1. H/Si(111) at a coverage of one H on every top-layer Si atom, etch step (*Si)GeH(OH)2 + H(g) → *Si• + GeH2(OH)2(g) (H• breaking the last Ge-Si back bond, from the Ge side), 1.15 nm² cell: HSE06-D3(BJ)//r2SCAN+rVV10 (remark: not checked against measurements) reaction energy from separated reactants to separated products -0.60 eV, reaction energy from separated reactants to adsorbed products -0.91 eV, desorption energy E_des of the volatile product 0.31 eV